DFT results

Calculations on rhombohedral lithium antimony hexafluoride (space group R-3) with diffusion Monte Carlo on cohesion (with LDA's fixed nodes, against r2SCAN) yield a correction by diffusion Monte Carlo to the cohesive energy of 0.06 eV per atom.